First-principles data

compound & symmetry & functional & result \\
\hline
Mg$_2$Rh$_3$Te & P$\bar{3}$m1 & DFT (r2SCAN) & number of electrons in occupied 4d states per Rh atom 8.7; Rh 4d-band center vs. E$_F$ (occupied states) -2.74 eV; number of electrons in occupied 5s states per Te atom 1.7; Te 5s-band center vs. E$_F$ (occupied states) -13.57 eV; number of electrons in occupied 5p states per Te atom 4.0; Te 5p-band center vs. E$_F$ (occupied states) -6.05 eV \\
PtZnGa$_2$ & Cmcm & DFT (r2SCAN) & ratio of absorption cross-section to particle volume for a small sphere suspended in water at wavelengths of 400 to 700 nm 13 μm²/μm³; ratio of absorption cross-section to particle volume for a small sphere suspended in water at wavelengths of 700 to 1350 nm 4.5 μm²/μm³ \\